r2SCAN+rVV10 shifted to the HSE06 gap predicts that C14H14Cl4O in P-1, triclinic has an E_onset (direct absorption, α = 1/μm) of 6.05 eV, a calculated E_onset − Eg of 1.06 eV, an E_onset (direct absorption, α = 10/μm) of 6.99 eV, an α_direct at λ = 589 nm of 0.00 per μm and a theoretical maximum power conversion efficiency of a 0.5 μm thick solar cell from direct absorption of 0.0 %.
r2SCAN+rVV10 shifted to the HSE06 gap predicts that K2PoCl8 in C2/m, monoclinic has an E_onset (direct absorption, α = 1/μm) of 4.11 eV, a calculated E_onset − Eg of 0.01 eV, an E_onset (direct absorption, α = 10/μm) of 4.55 eV, an α_direct at λ = 589 nm of 0.00 per μm and a theoretical maximum power conversion efficiency of a 0.5 μm thick solar cell from direct absorption of 0.0 %.
r2SCAN+rVV10 shifted to the HSE06 gap gives TlSrTbBr6 in P-31c, trigonal (remark: 4f levels left out) an E_onset (direct absorption, α = 1/μm) of 4.82 eV, a calculated E_onset − Eg of 0.27 eV, an E_onset (direct absorption, α = 10/μm) of 5.03 eV, an α_direct at λ = 589 nm of 0.00 per μm and a theoretical maximum power conversion efficiency of a 0.5 μm thick solar cell from direct absorption of 0.0 %.
r2SCAN+rVV10 shifted to the HSE06 gap predicts that MgHg2Cl6 in P-1 has an E_onset (direct absorption, α = 1/μm) of 4.20 eV, a calculated E_onset − Eg of 0.41 eV, an E_onset (direct absorption, α = 10/μm) of 4.74 eV, an α_direct at λ = 589 nm of 0.00 per μm and a theoretical maximum power conversion efficiency of a 0.5 μm thick solar cell from direct absorption of 0.0 %.